Calculated properties

r2SCAN+rVV10 run on SiCO4 [P2/c] finished: formation energy = -2.2 eV/atom
r²SCAN run on U2IrZn3 [R-3m, no. 166] finished: bulk modulus = 112 GPa
r²SCAN run on ZnGa2S4 [Imma], (121) surface finished: surface energy = 0.0 J/m2
r²SCAN run on MnInAl2 [P4/mmm, no. 123] finished: magnetic moment = 0.8 μB/atom
r²SCAN run on CuWO3 [C2/m, no. 12], non-spin-polarized finished: formation energy = -1.8 eV/atom
r²SCAN run on Cs4SiI3 [I-43m, no. 217], (310) surface (remark: perhaps lowered by a distortion) finished: surface energy = 0.1 J/m2
r2SCAN+rVV10 run on BiRu2O5 [Pnma, no. 62] finished: volume = 11 Å³/atom
r²SCAN run on scheelite-type ScVO4 [I41/a], (114) surface finished: surface energy = 0.9 J/m2
r²SCAN run on CuCd2AuS4 [Cmmm, no. 65] finished: magnetic moment = 0.0 μB/atom
r²SCAN run on Li13Ti15C135 [Cmmm, no. 65] finished: bulk modulus = 139 GPa
r2SCAN+rVV10 run on ScSn2Bi3 [P3m1, no. 156] finished: volume = 33 Å³/atom
r²SCAN run on BaPtI4 [I4/mcm, no. 140] finished: formation energy = -1.1 eV/atom